Formula & Symmetry & Functional & Remark & Hole conductivity effective mass (directional harmonic mean) [m_0] \\
\hline
CaAl2S4 & P-42m & HSE12 & doubtful & 1.091 \\
ordered Mg0.4Cd0.4Zn0.2Te & I-4m2, tetragonal & DFT (LDA) & - & 0.251 \\